{"formula": "gaseous IrOBr4⁻", "case": "triplet, anion of: tetrabromooxoiridium", "xc": "ωB97X-D3(BJ)", "ZPE correction [eV]": 0.170, "smallest harmonic wavenumber [cm⁻¹]": 47, "maximum harmonic wavenumber ν̃_max [cm⁻¹]": 975}
{"formula": "IrH(PF₃)₄/IrSi(011), Si-terminated, axes b < a < c", "xc": "optB88-vdW//rev-vdW-DF2", "remark": "the same calculation in rev-vdW-DF2 missed its lab check on binding energies", "Gibbs free energy change on adsorption (harmonic) at 200 °C and 10 Pa [eV]": 0.35, "Gibbs free energy change on adsorption (harmonic) at 300 °C and 10 Pa [eV]": 0.66, "Gibbs free energy change on adsorption (harmonic) at 400 °C and 10 Pa [eV]": 0.96}
{"formula": "amorphous phase of In-Ga-Zn-O with 2:1:1 cation stoichiometry", "case": "Ga atom (bonded to 4 O at 1.83 to 1.88 Å), quenched sample no. 2, free of defects", "xc": "LAK on r2SCAN geometries", "remark": "such values missed their lab check; a learned potential made the glass", "⁷¹Ga quadrupolar coupling constant C_Q [MHz]": 11.1}
{"formula": "H interstitial in an amorphous Ga-Zn mixed oxide (Ga:Zn = 1:1 by moles of metal)", "case": "simulation cell of 162 atoms, sample ID 4, Fermi level at the conduction band bottom, energies vs. ½H₂", "xc": "HSE06 (relaxed in HSE06)", "remark": "a learned potential made the glass; not checked against measurements; includes a lasting rearrangement of the glass", "lowest formation energy over all sites for a hydroxyl next to two trapped electrons at charge -1 [eV]": 0.16}
{"formula": "molybdenum cluster containing 5 atoms, supported on iridium(111)", "case": "best structure from the search, no reaction with the substrate", "xc": "RPBE", "remark": "the same calculation in r2SCAN+rVV10 missed its lab check", "cluster binding energy per atom vs. separated adatoms on the surface (positive = bound) [eV]": 0.30, "energy per atom above the bulk-metal reference [eV]": 0.76, "Eb = (E_slab + n E_atom − E_cluster/slab)/n [eV]": 4.89, "reaction energy for dissociation into adsorbed fragments of 3 and 2 atoms [eV]": 0.78}
{"formula": "t-phase Hf₀.₅Zr₀.₅O₂ (space group P42/nmc)", "case": "coherent with the (011) plane of the polar phase at 0% biaxial strain, in its own most stable orientation, one SQS supercell (Hf₁₆Zr₁₆O₆₄)", "xc": "r2SCAN+rVV10", "mass density ρ [g/cc]": 8.256, "effective polar phonon frequency [cm⁻¹]": 165}
{"formula": "amorphous phase of In-Ga-Zn-O with 1:3:2 cation stoichiometry", "case": "O atom (bonded to 2 Ga and 1 Zn at 1.82 to 1.95 Å), quenched sample no. 5, free of defects", "xc": "HSE06 on r2SCAN geometries", "remark": "such values missed their lab check; a learned potential made the glass", "nuclear quadrupole coupling constant C_Q of ¹⁷O [MHz]": 4.90}
{"formula": "bare Ru(0001)", "case": "ordered monolayer of the phosphonic acid C10H6F17O3P (R-PO(OH)2 → RPO3* + H2, R = 1H,1H,2H,2H-perfluorodecyl), 3.17 molecules per nm², 2 per cell", "xc": "r2SCAN+rVV10 on rev-vdW-DF2 geometries", "remark": "not checked against measurements", "average reaction energy per adsorbate (uncoated surface and gas as reference, negative = favourable) [eV]": -2.96, "bare-substrate work function [eV]": 5.18}